DFT-r2SCAN run on Hf2TaSe6, atomically thin sheet (remark: doubtful) finished: mean density of states in a window of roughly ±0.4 eV centred on EF = 0.372 states/eV per atom
WC run on SrAu2Zn2 (Cmme), Ag dopant on a Zn site (Ag_Zn) (4-fold site), 1 out of 12 finished: mean density of states in a window of roughly ±0.4 eV centred on EF = 0.405 states/eV per atom
DFT-PBEsol run on Ba3AlSn2O9 (P-3m1), neutral Al self-interstitial (Al_i), 30-site supercell finished: mean density of states in a window of roughly ±0.4 eV centred on EF = 0.049 states/eV per atom
MS-PBEl run on HfCoAl (P31m), neutral Hf-on-Al antisite, 27-atom cell finished: mean density of states in a window of roughly ±0.4 eV centred on EF = 0.649 states/eV per atom
DFT-PBEsol run on Zr3Ge2 (P4/mbm), Nb dopant on a Zr site (Nb_Zr) (4-fold site), 1 out of 18 finished: mean density of states in a window of roughly ±0.4 eV centred on EF = 0.676 states/eV per atom
r²SCAN+SOC run on Hf2B3 (Cmcm), Ga dopant on a B site (Ga_B) (site 3 of 3), 1 out of 30 finished: mean density of states in a window of roughly ±0.4 eV centred on EF = 0.260 states/eV per atom
OFR2 run on LaFeSn3 (I4mm) finished: mean density of states in a window of roughly ±0.4 eV centred on EF = 0.616 states/eV per atom
DFT-HSE06 run on Ir4NbSn7 (Fd-3m), dopants on mutually distant sites (remark: doubtful) finished: mean density of states in a window of roughly ±0.4 eV centred on EF = 0.306 states/eV per atom
SCAN run on C15 ZrFe2 (Fd-3m), neutral Zr vacancy, 24-atom cell finished: mean density of states in a window of roughly ±0.4 eV centred on EF = 0.736 states/eV per atom, spin polarization near the Fermi level = -36.09 %, net spin magnetic moment per cell = 27.96 Bohr magnetons, max. atomic spin moment ms = 2.465 Bohr magnetons
DFT-HSE06 run on CaGa2Sn (Pnma) finished: mean density of states in a window of roughly ±0.4 eV centred on EF = 0.196 states/eV per atom
DFT (LDA) run on LaFe2PN (Cmcm) finished: mean density of states in a window of roughly ±0.4 eV centred on EF = 0.805 states/eV per atom
DFT-r2SCAN run on Y2Ir4RhB4 (Fmmm), neutral vacancy on the Y sublattice (V_Y), 33-site supercell finished: mean density of states in a window of roughly ±0.4 eV centred on EF = 0.169 states/eV per atom